DFT results

Ta(NtBu)(NEt2)3 adsorbed on hydroxylated wurtzite ZnO(0001), with 5.6 bridging OH per nm² (coverage 0.69 per nm², intact) was studied in RPBE-D3//r2SCAN+rVV10 (remark: not checked against measurements; partly dissociated, with a bond stretched by over 18%; the slab has an unscreened polarization field; a bond of the surface opens), where its ΔE_ads (negative means binding) equals -2.38 eV.